With rev-vdW-DF2//r2SCAN+rVV10, we obtain for the reaction Hf* + 4 Cl* + 2 HI(g) → Hf vacancy + HfCl2I2(g) + 2 HCl(g) at a top Hf atom (originally bonded to 4 O and 3 Cl) on chlorinated monoclinic HfO2(-111), with 9.2 Cl per nm² (1.31 nm² cell) (remark: r2SCAN+rVV10 missed its lab check on which materials etch; includes the strain of a crowded layer; may include a rearrangement of the surface) a net reaction energy per atom removed of 1.09 eV.
Calculations on the etch step (*O)3SiF + PF3(g) → (*O)2SiF2 + *OPF2 (PF3 breaking the Si-O back bond) on amorphous SiO$_2$ with a surface OH concentration of 4.1 × 10¹⁴ cm⁻² (at the Si that starts bonded to F at 1.58, O at 1.60, O at 1.61 and O at 1.63 Å, whose 1.63 Å bond breaks, 1.45 nm² cell) with rev-vdW-DF2//r2SCAN+rVV10 (remark: r2SCAN+rVV10 missed its lab check on barriers; one patch of a glass that a learned potential made; one site of one small amorphous model; the reference surface relaxed to a lower form; the surface is metastable, as it has a lower form) yield an activation energy E$_a$ with respect to the adsorbed reactant state of 1.86 eV, a barrier height relative to the separated reactants of 1.49 eV, a ΔE‡_rev of 2.68 eV and an overall E$_a$ (max. rise from any state to a later state) of 1.86 eV.
With PBE0-D3(BJ)//ωB97X-D3(BJ), we obtain for gaseous SiFI3 (name: fluorotriiodosilane) (remark: not checked against measurements) an E(neutral) − E(anion) with both at the neutral equilibrium geometry of 0.61 eV, an adiabatic EA of 1.70 eV and a VDE (anion) of 2.72 eV.
Calculations on Ru_6 cluster on monolayer MoSe$_2$ (unreacted with the surface) with HSE06+D3(BJ)//r2SCAN+rVV10 (remark: the same calculation in r2SCAN+rVV10 missed its lab check; the program warned about an electronic state; its magnetic state differs between methods) yield an energy of the heaped or upright form less the flat-lying form of -2.33 eV.
Calculations on the gas-phase protolysis Ru(EtCp)(dmpd) + N2H4 → Ru(NH2NH)(dmpd) + EtCpH (EtCpH: 1-ethylcyclopentadiene, dmpd: 2,4-dimethylpentadienyl) with PW6B95-D3(BJ)//ωB97X-D3(BJ) (remark: the same calculation in ωB97M-V missed its lab check on activation energies; the saddle lies below the separated products; part of the path wasn't followed, so the barrier may be higher) yield an enthalpy of activation at 298 K (singlet pathway, from separated reactants) of 157.0 kJ/mol.
With LAK on r2SCAN geometries, we obtain for a Zn atom (neighbours O at 1.89, 1.97 and 2.01 Å; nearest metal Zn at 2.58 Å; 2.1 Å from the defect) at an O vacancy (charge +1; the missing O was bonded to 4 Zn; nearest metals Zn at 1.6 Å, Zn at 2.1 Å, Zn at 2.7 Å, Zn at 2.7 Å and Ga at 3.2 Å) in a-Ga-Zn-O (cation ratio Ga:Zn = 1:5) (remark: a learned potential made the glass; this form is never the stable one in HSE06) a s-orbital spin population in the atom's PAW sphere of 0.059 electrons, a p spin population ρ$_p$ inside the atom's PAW sphere of 0.066 electrons and a d contribution to the atomic spin moment inside the PAW sphere of 0.002 electrons.
With PBE0-D3(BJ)//ωB97X-D3(BJ), we obtain for the S⁺ + Ga + 2e⁻ channel in the electron ionization of gas-phase GaS (remark: not checked against measurements) a thermochemical threshold E$_{th}$(0 K) of 14.01 eV.
With ωB97M-V//ωB97X-D3(BJ), we obtain for electron-impact ion-pair formation from gas-phase CF$_2$ giving CF⁺ and F⁻ (remark: not checked against measurements) a thermochemical threshold E$_{th}$(0 K) of 11.13 eV.